{"compound": "Li8Mg", "space_group": "I4/mmm", "method": "phonons alone in r²SCAN, at 300 K", "r2SCAN electron mean free path at 300 K, including any spin-orbit correction [nm]": 10.1, "phonon-limited electrical resistivity at 300 K (r2SCAN, including any spin-orbit correction) [μΩ·cm]": 12.35}
{"compound": "LiPtAl2", "space_group": "Fm-3m", "method": "DFT (r2SCAN)", "volumetric mass density [g cm⁻³]": 7.69, "signed distance to the hull of all other phases (positive above) [meV per atom]": -12, "cohesive energy [eV per atom]": 4.50, "DOS at the Fermi level [per eV per atom]": 0.23}
{"compound": "ZrGeTe4", "space_group": "Cmc21", "system": "wavelength: 940, thickness: 600, diameter: 5, bias: 1.2, gap: HSE06, bands: hse06", "method": "a photodiode's simulation (drift-diffusion, with HSE06's gap and carriers and r²SCAN+rVV10's spectrum)", "photodiode 3 dB bandwidth [GHz]": 23.62, "QE at 940 nm [%]": 99, "bandwidth-efficiency product (BEP) [GHz]": 23.3085, "photocurrent density at saturation [A/cm²]": 4531.4}
{"compound": "K5AsS4Br2", "space_group": "Amm2", "method": "hybrid DFT (HSE06)", "calculated direct band gap [eV]": 3.38}
{"compound": "DyAuIn2", "space_group": "Cmcm", "method": "DFT (r2SCAN)", "bulk modulus B [GPa]": 86}
{"compound": "TaSb3O8", "space_group": "P-1", "method": "DFT (r2SCAN)", "E_f [eV per atom]": -1.96}
{"compound": "PbAl2O(BO3)2", "space_group": "R32", "system": "shells: O 2p", "method": "PBEsol-1/2 on O 2p", "direct-gap offset Eg,dir − Eg from PBEsol-1/2 on the oxygen 2p shell [eV]": 0.09}
{"compound": "RbAlF4", "space_group": "Pmmn", "method": "Boltzmann equation in r²SCAN", "Wigner coherence term as a fraction of the total lattice thermal conductivity at 300 K (r2SCAN, Boltzmann transport) [%]": 19.09, "maximum-to-minimum directional phonon thermal conductivity ratio at 300 K from the r²SCAN functional": 3.8, "lattice thermal conductivity along the least conductive direction at 300 K (r2SCAN) [W/m-K]": 1.05, "average frequency-normalised phonon broadening at 300 K at the r2SCAN level [%]": 3.9, "orientation-averaged phonon thermal conductivity at 300 K from r²SCAN Boltzmann transport calculations [W/m-K]": 2.99}
{"compound": "NaIr4Sb12", "space_group": "Im-3", "method": "DFT (r2SCAN)", "magnetic moment [μB per atom]": 0.00}
{"compound": "Mg30CoAlO32", "space_group": "P4/mmm", "method": "Boltzmann equation in r²SCAN+U", "r2SCAN+U average phonon linewidth-to-frequency ratio at 300 K [%]": 0.8}
{"compound": "barium metaantimonate", "space_group": "P-31m", "method": "PBE0", "remark": "without LO-TO splitting", "highest-frequency Γ mode without LO–TO splitting [cm-1]": 682}
{"compound": "β-lithium metatitanate", "method": "DFT (r2SCAN)", "volumetric mass density [g cm⁻³]": 3.46, "signed distance to the hull of all other phases (positive above) [meV per atom]": -56, "cohesive energy [eV per atom]": 5.60, "experiment": "density 3.46 g/cm³"}
{"compound": "Sc2CoZn", "space_group": "Fm-3m", "method": "DFT (r2SCAN)", "magnetic moment [μB per atom]": 0.14}
{"compound": "La6BO6N3", "space_group": "Cmc21", "method": "hybrid DFT (HSE06)", "calculated band gap [eV]": 2.02}
{"compound": "zinc-blende InP", "space_group": "F-43m", "system": "temperature: 600, bands: hse06, carriers: holes, doping: 19", "method": "r²SCAN's bands fitted to HSE06's (without spin-orbit coupling)", "Eg (HSE06) of the input bands [eV]": 1.37}
{"compound": "K6Si10O23", "space_group": "Amm2", "method": "DFT (r2SCAN)", "atomic volume [Å3/atom]": 15.1}
{"compound": "ZrSn2O6", "space_group": "P-31m", "method": "PBE0", "bandgap calculated with the PBE0 hybrid functional [eV]": 5.74}
{"compound": "CaIn", "space_group": "Pm-3m", "system": "(211) face", "method": "r²SCAN+rVV10", "surface energy [J/m2]": 0.87}
{"compound": "HfRhZn", "space_group": "Pnma", "method": "r²SCAN+rVV10", "bulk modulus B [GPa]": 163}
{"compound": "Ca3In2O6", "space_group": "Pmc21", "method": "DFT (r2SCAN)", "magnetic moment [μB per atom]": 0.00}
{"compound": "Ca3GdTe4", "space_group": "R-3m", "system": "temperature: 300", "method": "DFT (r2SCAN)", "remark": "without scattering by electrons or spins; metallic, and in good metals electrons carry most of the heat; the lattice part leaves out scattering by electrons, so may be too high", "max. principal κL (300 K, BTE, r2SCAN) [W/m-K]": 4.66, "isotropic average of the lattice thermal conductivity tensor at 300 K without isotopic disorder (phonon Boltzmann equation, r2SCAN meta-GGA) [W/m-K]": 4.50, "phononic thermal conductivity κph parallel to the crystallographic a axis at 300 K from the BTE at the r2SCAN level [W/m-K]": 4.66, "b-axis lattice thermal conductivity at 300 K from the Boltzmann transport equation with r2SCAN [W/m-K]": 4.66, "c-axis lattice thermal conductivity at 300 K from the Boltzmann transport equation with r2SCAN [W/m-K]": 3.88}
{"compound": "monocalcium silicate", "space_group": "R-3m", "method": "hybrid DFT (HSE06)", "magnetic moment [μB per atom]": 0.00}
{"compound": "ZnTe", "space_group": "F-43m", "method": "AMSET (on r²SCAN's bands)", "electron mobility in the photodiode [cm²/Vs]": 762.5, "mobility μp of holes in the photodiode material [cm²/Vs]": 99.5}
{"compound": "rock-salt germanium(II) telluride", "system": "(100) face", "method": "DFT (r2SCAN)", "VBM depth below vacuum [eV]": 4.41}
{"compound": "BaSn2P2", "space_group": "R-3m", "system": "temperature: 300, mass of: P, mass: 75.0", "method": "Boltzmann equation in r²SCAN+rVV10, with P's mass set to 75", "remark": "without scattering by electrons", "b-axis lattice thermal conductivity at 300 K (BTE, r2SCAN) with the atomic mass of one element changed [W/m-K]": 4.34, "r²SCAN Boltzmann transport lattice thermal conductivity κ_lat along c at 300 K with an artificial mass for one element [W/m-K]": 2.88}
{"compound": "LiMgPdSn", "space_group": "F-43m", "method": "r²SCAN+rVV10", "magnetic moment [μB per atom]": 0.00}
{"compound": "TlScSe2", "space_group": "R-3m", "method": "r²SCAN+rVV10", "G-modulus [GPa]": 30, "E-modulus [GPa]": 75}
{"compound": "antiperovskite lithium oxide bromide", "space_group": "Pm-3m", "system": "temperature: 300", "method": "hybrid DFT (HSE06)", "lattice thermal conductivity along the c axis at 300 K (BTE, HSE06) [W/m-K]": 5.17}
{"compound": "dizinc titanate", "space_group": "Imma", "method": "DFT (r2SCAN)", "G-modulus [GPa]": 65, "E-modulus [GPa]": 174}
{"compound": "EuIrSi3", "space_group": "I4mm", "system": "(100) face", "method": "DFT (r2SCAN)", "electron work function [eV]": 4.02}
{"compound": "pyrite-type MgSe2", "space_group": "Pa-3", "method": "strained cells' levels (r²SCAN, without spin-orbit coupling)", "deformation potential Ξ of the conduction band [eV]": 0.4}
{"compound": "parkerite-type Ni3Bi2Se2", "method": "r²SCAN+rVV10", "E_f [eV per atom]": -0.25}